{"compound": "Ag1 Nb2", "space_group": "I4/mmm, #139", "method": "DFT (r2SCAN)", "density [g cm⁻³]": 9.181, "average nearest-neighbor distance [Å]": 2.776, "unit cell dimension a [Å]": 2.776, "c lattice constant [Å]": 13.79, "mean bond length between the Nb site and its 12 nearest neighbours [Å]": 2.941}
{"compound": "Fe2 Mn1 Pt5", "space_group": "I4/mmm, #139", "method": "DFT (r2SCAN)", "remark": "not the ground state", "density [g cm⁻³]": 16.25, "average nearest-neighbor distance [Å]": 2.731, "unit cell dimension a [Å]": 5.531, "c lattice constant [Å]": 7.629, "mean bond length between the Mn site and its 12 nearest neighbours [Å]": 2.743}
{"compound": "ordered LaBr2I0.5Cl0.5", "space_group": "Amm2, #38", "method": "DFT (PBEsol)", "density [g cm⁻³]": 4.890, "average nearest-neighbor distance [Å]": 2.998, "unit cell dimension a [Å]": 9.168, "b-axis lattice constant [Å]": 4.211, "c lattice constant [Å]": 13.37, "average distance from I to its 2 nearest neighbors [Å]": 3.148}
{"compound": "Ca1 Mg1 O6 Ti2", "space_group": "R3, #146", "method": "DFT (r2SCAN)", "density [g cm⁻³]": 3.832, "average nearest-neighbor distance [Å]": 1.940, "unit cell dimension a [Å]": 5.189, "c lattice constant [Å]": 14.28, "average distance from Mg to its 6 nearest neighbors [Å]": 2.115, "average distance from Ca to its 6 nearest neighbors [Å]": 2.346}
{"compound": "ZrV5N6", "space_group": "P-3m1", "method": "DFT (r2SCAN)", "density [g cm⁻³]": 6.493, "average nearest-neighbor distance [Å]": 2.073, "unit cell dimension a [Å]": 2.966, "c lattice constant [Å]": 14.44, "mean bond length between the V site and its 6 nearest neighbours [Å]": 2.066}
{"compound": "Hf1 S8 Sn3", "space_group": "R-3m, #166", "method": "DFT (r2SCAN)", "density [g cm⁻³]": 4.629, "average nearest-neighbor distance [Å]": 2.570, "unit cell dimension a [Å]": 7.384, "c lattice constant [Å]": 18.03, "mean bond length between the Hf site and its 6 nearest neighbours [Å]": 2.570}
{"compound": "Al1 C2 Sn1 V4", "space_group": "P-6m2, #187", "method": "DFT (r2SCAN)", "density [g cm⁻³]": 6.164, "average nearest-neighbor distance [Å]": 2.218, "unit cell dimension a [Å]": 2.987, "c lattice constant [Å]": 13.02, "mean bond length between the Al site and its 12 nearest neighbours [Å]": 2.861}
{"compound": "ordered Cs0.5Rb0.5VN2", "space_group": "F-43m, #216", "system": "ε_[110] = -1%, uniaxial", "method": "hybrid DFT (HSE06)", "density [g cm⁻³]": 4.490, "average nearest-neighbor distance [Å]": 2.182, "min. Cs–1NN distance [Å]": 3.394, "longest Cs–neighbour distance in the first coordination sphere [Å]": 3.576, "strain averaged over the two transverse directions [%]": 0.318}